{"formula": "BaMn2P2", "sg": "I4/mmm", "xc": "r2SCAN+rVV10", "ρ_calc [g/cm3]": 4.90, "energy relative to competing phases [meV per atom]": -213, "energy of cohesion [eV atom⁻¹]": 4.31}